monoclinic Sc4GeAsTe2 (P2/m) | r²SCAN | Debye temperature from elastic constants 357.8 K
monoclinic FrAg2CuSe2 (C2/m) | HSE | Debye temperature from elastic constants 106.5 K
orthorhombic Sr2ZnPAs (Cmc21) | GGA-PBEsol | Debye temperature from elastic constants 291.0 K
La4BiAs2Te (P2/m) | HSE | Debye temperature from elastic constants 245.1 K
trigonal Cu2Pt (P-3m1) | GGA-PBEsol | Debye temperature from elastic constants 337.6 K
monoclinic La4SnSbTe2 (P2/m), fixed La4SnAsTe2 cell | GGA-PBEsol | Debye temperature from elastic constants 226.4 K
wolframite-type ScNbO4 (P2/c) | r²SCAN | Debye temperature from elastic constants 559.6 K
orthorhombic Zr6MoCu (Pmmm) | GGA-PBEsol | Debye temperature from elastic constants 298.1 K
orthorhombic MoPtAu (Cmmm) | HISS | Debye temperature from elastic constants 305.5 K
triclinic CuMnO2 (P-1) | r²SCAN | Debye temperature from elastic constants 421.4 K
rhombohedral BaZrN2 (R-3m) | DFT-LDA | Debye temperature from elastic constants 505.6 K
monoclinic InGaAl2O6 (Cm) | GGA-PBEsol | Debye temperature from elastic constants 386.6 K
TaMoN2 (Pmma) | GGA-PBEsol | Debye temperature from elastic constants 594.3 K
tetragonal ordered AlAs0.8Sb0.2 (I-4) | r²SCAN | Debye temperature from elastic constants 379.5 K
orthorhombic FePdNi (Cmcm) | PET-OMat-S (machine-learned potential) | Debye temperature from elastic constants 424.6 K
PdAuSb2 (P-3m1), at 2 GPa | r²SCAN | Debye temperature from elastic constants 167.8 K
orthorhombic Cd2CuHgTe4 (Pmm2) | MACE-MPA-0 (machine-learned potential) | Debye temperature from elastic constants 146.5 K
AlNb2Mo (P4/mmm) | PET-OMat-S (machine-learned potential) | Debye temperature from elastic constants 348.4 K
trigonal Yb2H3Br (P-3m1) | r²SCAN | Debye temperature from elastic constants 289.4 K
trigonal AgAuNiIn (P3m1) | HSE | Debye temperature from elastic constants 194.3 K
tetragonal Al2Te3 (I41md) | GGA-PBEsol | Debye temperature from elastic constants 159.9 K
rhombohedral Sc2SbBi (R-3m) | r²SCAN | Debye temperature from elastic constants 267.9 K
hexagonal K2AgCuTe2 (P-6m2) | r²SCAN | Debye temperature from elastic constants 206.0 K
tetragonal FePt6Ni (P4/mmm) | EAM (force field) | Debye temperature from elastic constants 278.2 K
monoclinic Ca3CoC4 (C2/m) | r²SCAN | Debye temperature from elastic constants 440.4 K
tetragonal ordered InP0.25Sb0.75 (I-42m) | r²SCAN | Debye temperature from elastic constants 223.1 K
wurtzite GaSb (P63mc) | r²SCAN | Debye temperature from elastic constants 264.1 K; vs lab value: GaSb (F-43m): Debye temperature 265 K
orthorhombic BaCd2 (Imma) | GGA-PBEsol | Debye temperature from elastic constants 125.1 K
CuInSiTe4 (I-4) | r²SCAN | Debye temperature from elastic constants 189.3 K
Ba3OS2 (P-3m1), P3m1 order with 17% unlike pairs | SevenNet-l3i5 (machine-learned potential) | Debye temperature from elastic constants 231.3 K
rhombohedral Ca3TeO6 (R-3) | r²SCAN | Debye temperature from elastic constants 535.3 K
MgSiO3 post-perovskite (Cmcm) | GGA-PBEsol | Debye temperature from elastic constants 899.3 K; vs lab value: MgSiO3 (enstatite, Pbca): Debye temperature 734 K (298 K, from elastic constants)